Computed values

| formula | symmetry | system | method | remark | result |
|---|---|---|---|---|---|
| Hf3ZrC4 | Pm-3m | neutral C vacancy (next to 6 Hf), 64-atom cell | DFT-r2SCAN | - | average outward displacement of the defect's nearest neighbors 0.091 angstrom; largest atomic shift in the host crystal 0.091 angstrom |
| hexagonal As3 Mn1 Rh6 Si1 | P-6m2, #187 | neutral missing Rh atom (4-fold site), 33 atoms/cell | DFT-r2SCAN | - | electronic density of states near the Fermi level (within about 0.4 eV) 0.444 states/eV per atom; spin polarisation of the electronic states near the Fermi level -5.64 %; total magnetization of the cell 13.61 μB; largest local magnetic moment (spin contribution) 4.495 μB |
| MgPd2Zn | I4/mmm | neutral Pd vacancy, 32-atom cell, from the pure elements | DFT-PBEsol | - | E_form 1.75 eV |
| SrAl2Te4 | I422 | - | PET-OMAD-S (machine-learned potential) | - | V/N 31.9 Å³/atom |
| tetragonal Al1 Ga1 In4 Zr6 | I4/mmm, #139 | - | DFT (LDA) | doubtful: it includes the strain energy of another functional's geometry | formation energy -0.44 eV atom⁻¹ |
| tetragonal Sr2CoOsO6 | - | - | PBEsol+SOC | - | net spin moment 0.38 μB/atom |
| rhombohedral C1 N1 Ti1 V1 | R3m, #160 | O replacing N (next to 6 Ti), 1 in every 8 substituted | DFT-r2SCAN | - | lattice parameter a 2.969 angstrom; c 29.10 angstrom; average distance from the impurity site to the 6 nearest atoms 2.192 angstrom; ΔV_atom/V_atom 0.242 % |
| Na2Li2PtO4 | Cm | - | OFR2 | doubtful: a missing or small moment may come from starting with too little spin, or none | electronic density of states near the Fermi level (within about 0.4 eV) 0.734 states/eV per atom |
| monoclinic Ag1 Au3 La4 | Pm, #6 | - | SevenNet-l3i5 (machine-learned potential) | - | incompressibility 57 GPa |
| monoclinic Cs3 K4 S4 Tl1 | Pm, #6 | - | DFT-HSE06 | doubtful | direction-averaged hole mass mh (harmonic mean) 1.790 m0 |
| monoclinic Se4 Ti1 Zr1 | P2/m, #10 | - | r2SCAN+D3(BJ) | - | lattice parameter a 6.089 angstrom; lattice constant b 3.669 angstrom; c 6.359 angstrom; angle β between the conventional lattice vectors a and c 90.05 deg |
| rhombohedral Ca2 Ru1 Zn3 | R-3m, #166 | neutral H interstitial, 24 atoms/cell | HISS | - | electronic density of states near the Fermi level (within about 0.4 eV) 0.369 states/eV per atom |